Calculations on Al on Si's site next to Al on Si's site in 4H-SiC in P63mc (4H polytype, charge -1, spin 1/2, on the hexagonal site of Si and the hexagonal site of Si, about Cs symmetry, nucleus: Si with 4 C at 1.83 to 1.90 Å, 1.83 Å from the atom with the most spin, mean of 2 alike) with HSE06 (remark: the isotropic part lacks core polarization) yield an isotropic ²⁹Si hyperfine coupling a of 19.7 MHz and an axial ²⁹Si hyperfine coupling b (A∥ = a + 2b) of -0.21 MHz.
With r²SCAN ΔSCF on r²SCAN+rVV10 geometries, we obtain for an O atom (in F4HO2W; bonded to O and W) of the adsorbed product of the step O-WF5* + H2O2 → O-WF4(OOH)* + HF (earlier: WF6 binds at O-H and loses F as HF) on hydroxylated α-cristobalite SiO<sub>2</sub>(101) (single silanols, 4.9 OH/nm²) (coverage 0.61 per nm²) (remark: not checked against measurements; the product may have lower forms; less sure, as electrons probably drifted into a level that the hole pulls down) a core-level O 1s binding-energy shift (relative to O bonded to H and O in gaseous H2O2) of -1.43 eV and a final-state (screening) part of the O 1s shift (relative to O bonded to H and O in gaseous H2O2) of -2.81 eV.
Calculations on a surface Ga atom (bonded to 5 O, and to N of the adsorbate; 1.7 Å below the adsorbate-free surface's top heavy atom) beside the adsorbed product of the step O-H* + Ti(NMe2)4 → O-Ti(NMe2)3* + HNMe2 on hydroxylated β-Ga2O3(010), with 5.8 terminal OH and 5.8 bridging OH per nm² (coverage 0.73 per nm²) with HSE06 ΔSCF on r²SCAN+rVV10 geometries (remark: its lab check passed, but had no case like this; its calibration, in a metal, may not carry over; the product may have lower forms) yield a core-level Ga 2p3/2 binding energy (from the vacuum level of the adsorbate-free surface, calibrated to one measured line) of 1122.28 eV.
With unimolecular rate theory on PBE0-D3(BJ), we obtain for gaseous CH2CCHCHCHCCH (10 Pa in 100 Pa of N2) (remark: the same calculation in ωB97M-V missed its lab check on main-group rates; faster routes may be missing) a log10 of an upper bound on the total one-step unimolecular decomposition rate in s⁻¹ (100 °C) of -29.7, a log10 of an upper bound on the total one-step unimolecular decomposition rate in s⁻¹ (200 °C) of -19.8, a log10 of an upper bound on the total one-step unimolecular decomposition rate in s⁻¹ (300 °C) of -13.3, a log10 of an upper bound on the total one-step unimolecular decomposition rate in s⁻¹ (400 °C) of -8.8 and a temperature at which an upper bound on the total one-step unimolecular decomposition rate reaches 0.01 s⁻¹ of 635 °C.
With r²SCAN+rVV10, we obtain for a Si atom (in Cl3Si; bonded to 3 Cl, and to O of the surface) of reacted SiCl4 (split into Cl3Si (on La and O) and Cl (on La)) on adsorbate-free hexagonal La<sub>2</sub>O<sub>3</sub>(0001) (coverage 0.83 per nm²) (remark: other products may be lower) a bond length Si-Cl of 2.04 Å, a bond length Si-O (to the surface) of 1.59 Å and a height above the adsorbate-free surface's top heavy atom of 2.2 Å.
With r2SCAN, we obtain for Br bound to the N vacancy in ZrN in #225 (Br next to 6 Zr and 12 N) (remark: not checked against measurements; the small cell strains the interstitial, raising its energy) a binding energy of interstitial Br to the vacancy (positive if they attract, without zero-point energy) of 5.89 eV and a binding energy of interstitial Br to the vacancy (positive if they attract, with zero-point energy) of 5.89 eV.
Calculations on an H atom (of a hydroxyl; nearest O at 1.006 and 1.62 Å; its O has Zn at 2.12 Å (which has 4 O), In at 2.24 Å (6 O), In at 2.26 Å (5 O)) at interstitial H (charge -1; as a hydroxyl; nearest metals Zn at 2.6 Å, Zn at 2.6 Å, In at 2.6 Å, In at 2.8 Å and In at 2.8 Å) in amorphous In-Ga-Zn-O (In:Ga:Zn = 2:1:3) with HSE06 on r²SCAN geometries (remark: such values missed their lab check, which had only other elements; a learned potential made the glass; it may ionize in a larger cell; metals trap two of the electrons, and in HSE06 such forms are almost never as stable as charge +1; includes a lasting rearrangement of the glass) yield a quadrupole coupling C_Q of ²H of 0.180 MHz and a field-gradient asymmetry η of 0.05.
With r²SCAN+rVV10, we obtain for a Si dangling bond (backed by three Si, a centre of the Pb family) near the interface of Si(110) surface covered with SiO<sub>2</sub> (0.9 Å into the Si from interface 1, total charge 0, reaction: Si• + NH3 → Si-NH2 + H) (remark: one path at one site in one model; the bonds that change differ from those named; the released atom ends up bonded, not free; the products have a lower arrangement; not checked against measurements) a reverse barrier of 0.26 eV.
Calculations on one impact of a neutral 25 eV C atom on bare Si(100), with buckled dimers (p(2×2)) (incident along the normal, aimed at a point 0.1 Å from the highest Si atom, on a line that passes 0.10 Å from Si at the top and 1.82 Å from Si 1.4 Å below the top, slab at 0 K, depths below the host's highest atom, negative above it) with r²SCAN molecular dynamics (remark: one trajectory, not a mean) yield a kinetic energy of the projectile (at 0.4 fs) of 25.29 eV, a kinetic energy of the projectile (at 3.6 fs) of 25.81 eV, a kinetic energy of the projectile (at 6.6 fs) of 26.98 eV, a kinetic energy of the projectile (at 9.6 fs) of 26.97 eV, a kinetic energy of the projectile (at 13.2 fs) of 3.66 eV and a kinetic energy of the projectile (at 15.1 fs) of 1.91 eV.
Calculations on interstitial O atom in the vicinity of the a-HfO<sub>2</sub>/a-InGa<sub>3</sub>Zn<sub>2</sub>O<sub>8</sub> interface (5.9 Å into the amorphous InGa3Zn2O8 from interface 1, bonded to 1 Ga + 1 O + 1 Zn at charge 0, bonded to 3 Ga at charge -2) with TASK (remark: one site in one model; a metastable level in HSE06; the glass itself may hold the carrier; includes a wider rearrangement of the stack; the defect moves or rebonds away from this site; not converged with the cell's size; its depth differs with its charge; the same calculation in HSE06 missed its lab check) yield a transition level above valence band of amorphous InGa3Zn2O8 (-1/-2) of 0.55 eV.
With transition-state theory on RPBE with r²SCAN+rVV10's prefactor, we obtain for a lone In adatom at a step of Al(100) whose edge runs along a close-packed row (remark: the same calculation in r2SCAN+rVV10 missed its lab check on barriers) a rate per path of hopping along the step's foot (25 °C) of 2.1e+10 s⁻¹ and a rate per path of hopping along the step's foot (100 °C) of 5e+10 s⁻¹.
With r2SCAN, we obtain for an O atom (bonded to 2 Ga and 2 Zn; 3.90 Å from the defect) at an O vacancy (charge 0; the missing O was bonded to 2 In and 1 Zn; nearest metals In at 1.9 Å, Zn at 2.3 Å, Zn at 2.6 Å, In at 2.7 Å and Zn at 3.2 Å) in amorphous In-Ga-Zn oxide (In:Ga:Zn = 2:1:2) (remark: such values missed their lab check; a learned potential made the glass; it may ionize in a larger cell) a quadrupole coupling C_Q of ¹⁷O of 1.83 MHz and a field-gradient asymmetry η of 0.21.
Calculations on an O atom (bonded to 1 Ga and 3 Zn; 3.20 Å from the defect) at interstitial H (charge -1; as a hydroxyl; nearest metals Zn at 2.5 Å, Zn at 2.6 Å, Zn at 2.7 Å, Zn at 2.8 Å and Zn at 2.9 Å) in amorphous Ga-Zn oxide (Ga:Zn = 1:5) with LAK on r²SCAN geometries (remark: such values missed their lab check; a learned potential made the glass; metals trap two of the electrons, and in HSE06 such forms are almost never as stable as charge +1; includes a lasting rearrangement of the glass) yield a quadrupole coupling C_Q of ¹⁷O of -3.21 MHz.
With ωB97M-V//ωB97X-D3(BJ), we obtain for the reactant complex of the gas-phase abstraction Ru(C2H5)Cp(CO)2 + O → Ru(C2H4)Cp(CO)2 + OH (triplet) (remark: not checked against measurements) an enthalpy at 298 K relative to the separated reactants of -33.5 kJ/mol.
Calculations on He bound to the Sc vacancy in ScAl in #221 (He next to 8 Al and 6 Sc) with RPBE on rescaled r²SCAN geometries (remark: not checked against measurements) yield a binding energy of interstitial He to the vacancy (positive if they attract, without zero-point energy) of 1.76 eV and a binding energy of interstitial He to the vacancy (positive if they attract, with zero-point energy from r2SCAN) of 1.79 eV.
Calculations on the reaction Hf-O + H2 → Hf-H + H-O of one molecule with one Hf-O bond in Hf<sub>2</sub>Si<sub>2</sub>O<sub>5</sub>N<sub>2</sub> in non-crystalline form (at one 2.33 Å bond picked as typical, with the attacked Hf bonded to 5 O and 2 N, and the leaving O to 1 Si and 2 Hf at angles of 87° and 108° to the bond) with r²SCAN+rVV10 (remark: a learned potential made the glass; other bonds change too; the attacked bond doesn't fully break) yield a zero-point correction to the reaction energy (from the free gas and the empty glass) of 0.27 eV.
Calculations on near-interface oxygen vacancy in a-La<sub>2</sub>O<sub>3</sub>/a-SiO<sub>2</sub> (6.0 Å into the amorphous SiO2 from interface 1, at a site bonded to 2 Si) with HSE06 (remark: one site in one model; shallow levels aren't counted) yield a stable charge with the Fermi level at the VBM of amorphous La2O3 of 2 e and a stable charge with the Fermi level at the CBM of amorphous La2O3 of 0.00 e.
With transition-state theory on PBEsol with r²SCAN+rVV10's prefactor, we obtain for a single Ga adatom on Ir(111) (remark: the same calculation in r2SCAN+rVV10 missed its lab check on barriers; only a scale, as the barrier is under 3 kT) a rate per path of hopping in the easiest direction (400 °C) of 2.1e+11 s⁻¹.
With r²SCAN+rVV10, we obtain for Si/Ce co-substituted Pca2₁ ZrO<sub>2</sub> (Si on 3.12% of cation sites, Ce on 3.12% of cation sites) (stress-free, one quasi-random Zr30SiCeO64 cell, single domain, axis 1 the long one and 3 along the polarization as counted from fluorite) (remark: not checked against measurements) an elastic constant C11 of 309 GPa, an elastic constant C22 of 338 GPa, an elastic constant C33 of 364 GPa, an elastic constant C23 of 111 GPa, an elastic constant C13 of 90 GPa and an elastic constant C12 of 102 GPa.
Calculations on Mg-substituted wurtzite ZnS (50% cation-site substitution) (stress-free, one quasi-random Zn24Mg24S48 cell, single domain) with LDA (remark: not checked against measurements) yield a piezoelectric constant e33 of 0.47 C/m², a piezoelectric constant e31 of -0.24 C/m², a piezoelectric constant e15 of -0.18 C/m² and a piezoelectric constant e31,f of a clamped film of -0.44 C/m².
With PBEsol on HSE06 geometries, we obtain for the oxygen–vacancy complex (O<sub>C</sub>–V<sub>C</sub>) in C in #227 (charge +1, spin 1/2, about Cs symmetry, nucleus: C with 4 C at 1.54 to 1.57 Å, 4.39 Å from the atom with the most spin, mean of 2 alike) (remark: may be spin-contaminated) an isotropic ¹³C hyperfine coupling a of -6.64 MHz, an axial ¹³C hyperfine coupling b (A∥ = a + 2b) of -1.37 MHz and a net spin on the atom (in its Voronoi cell) of -0.011 electrons.
Calculations on O diffusion along the coincidence interface of Ru(0001) with Ta-terminated WC-type TaN(0001) (matched at 16:13 surface cells, rotated by 13.9°, TaN strained by 2.2% and 2.2%) with RPBE (remark: the same calculation in r2SCAN missed its lab check; an idealized interface) yield a segregation energy from its most stable site in bulk Ru (negative if bound) of -3.61 eV.
Calculations on cobalt incorporated on the germanium sublattice (Co<sub>Ge</sub>) in rutile GeO<sub>2</sub> (net spin 0 μB at charge -1 and 1 μB at charge -2, in a metastable form at charge -2) with DD-r²SCAN (remark: a lower electronic state was found; such values missed their lab check) yield a vertical photoionization energy (electron release from charge -2) of 2.17 eV and a vertical emission energy if radiative (hole capture at charge -2) of 2.83 eV.
Calculations on a Si dangling bond (backed by two Si and one Ge) near the interface of HfO2/SiO2 on Si0.75Ge0.25(001) strained to Si (0.4 Å into the Si0.75Ge0.25 from interface 1, the upper (001) face of Si0.75Ge0.25 against SiO2, total charge 0, reaction: Si• + NH3 → Si-NH2 + H) with r2SCAN (remark: one path at one site in one model; the bonds that change differ from those named; the released atom ends up bonded, not free; not checked against measurements) yield a forward barrier of 1.42 eV.
Calculations on the reaction Mg* + 2 F* + CH3SH(g) → Mg vacancy + MgF(SCH3)(g) + HF(g) at a top Mg atom (originally bonded to 5 F) on MgF2(110) (1.58 nm² cell) with r²SCAN+rVV10 (remark: this method missed its lab check on which materials etch) yield an overall reaction energy per atom removed of 6.91 eV.
Calculations on Al on Hf's site next to Sc on Hf's site in HfZrO4 in Pc (polar orthorhombic phase, Hf and Zr in alternate (001) planes, charge -1, spin 1/2, about C1 symmetry, nucleus: Sc with 7 O at 2.04 to 2.58 Å, part of the defect, 2.58 Å from the atom with the most spin) with HSE06 (remark: not checked against measurements; this charge is never the stable one) yield a quadrupole coupling eQVzz/h of ⁴⁵Sc of -20.0 MHz and a field-gradient asymmetry η of 0.70.
With r2SCAN, we obtain for In at the Σ13 symmetric tilt grain boundary of fcc Cu with boundary plane (431) and tilt axis [-111] (one solute atom per 0.98 nm²) (remark: not checked against measurements) a free-surface segregation energy from a substitutional site in bulk Cu (negative if bound) (solute at its most stable site on either fracture surface) of -1.37 eV.
With PBEsol on rescaled r²SCAN geometries, we obtain for the complex of substitutional Ru_Mo with off-centre F_Mo in Mo in #229 (108-site supercell) (remark: not checked against measurements; may include binding to the vacancy beside F; only an order of magnitude, with no vibrational entropy) a log10 of the equilibrium pairing constant (the pairs' concentration over the product of the lone atoms', all per host atom, in dilute solution at 100 °C) of 5.9 and a log10 of the equilibrium pairing constant (the pairs' concentration over the product of the lone atoms', all per host atom, in dilute solution at 400 °C) of 3.7.
Calculations on gaseous Co(NH2)(chd) (name: amido(1,3-cyclohexadiene)cobalt) with G0W0@ωB97X-D3(BJ)//ωB97X-D3(BJ) (remark: not checked against measurements; a ground state's spin is unsure) yield a binding energy of occupied level 19 (counted from the highest, with levels of like energy grouped) of 12.9 eV, a binding energy of occupied level 20 (counted from the highest, with levels of like energy grouped) of 12.9 eV, a binding energy of occupied level 21 (counted from the highest, with levels of like energy grouped) of 12.9 eV, a binding energy of occupied level 22 (counted from the highest, with levels of like energy grouped) of 14.1 eV, a binding energy of occupied level 23 (counted from the highest, with levels of like energy grouped) of 14.1 eV and a binding energy of occupied level 24 (counted from the highest, with levels of like energy grouped) of 14.5 eV.
Calculations on Al(Me-amd)(CH<sub>3</sub>)<sub>2</sub>/RuAl(110) (Al/Ru termination) (Me-amd: N,N'-dimethylacetamidinate) with detailed balance with unit sticking on r²SCAN+rVV10//rev-vdW-DF2 (remark: the same calculation in rev-vdW-DF2 missed its lab check on binding energies; some starts fell apart, so it may be short-lived; the slab's lower magnetic state isn't used) yield a log10 of the desorption rate constant in s⁻¹ (200 °C) of -4.6, a log10 of the desorption rate constant in s⁻¹ (300 °C) of -0.1 and a log10 of the desorption rate constant in s⁻¹ (400 °C) of 3.0.
With r2SCAN, we obtain for decohesion between adjacent (10-11) planes in Bi in #166 (A7 structure, cut between atomic planes 2.01 Å apart) a traction (at a rigid opening of 1.4 Å) of 5.11 GPa, a traction (at a rigid opening of 1.9 Å) of 3.23 GPa, a traction (at a rigid opening of 2.6 Å) of 1.46 GPa and a traction (at a rigid opening of 3.6 Å) of 0.33 GPa.
Calculations on the bond-breaking step that turns adsorbed CH<sub>3</sub>CH(CH<sub>2</sub>)NCCH<sub>3</sub> into adsorbed CH<sub>3</sub>C(CH<sub>2</sub>)NCCH<sub>3</sub> plus hydrogen adatom on Co/Si-terminated CoSi<sub>2</sub>(110) with rev-vdW-DF2 (remark: this method missed its lab check) yield an activation barrier from the adsorbed reactant of 0.91 eV.